* InN (indium nitride), substitutional tin on the indium site, direction-averaged, q = +1, n_def = 1e20 cm⁻³, carrier-phonon scattering not included: r2SCAN + T-matrix and Boltzmann transport (remark: this method missed its lab check on dopants that give free carriers; the defect's scattering is probably a little low) lattice thermal conductivity at 300 K (free paths limited by boundaries to 20 nm) 11.8 W/(m K), lattice thermal conductivity at 300 K (free paths limited by boundaries to 100 nm) 31.1 W/(m K), lattice thermal conductivity at 300 K (free paths limited by boundaries to 1000 nm) 65.8 W/(m K)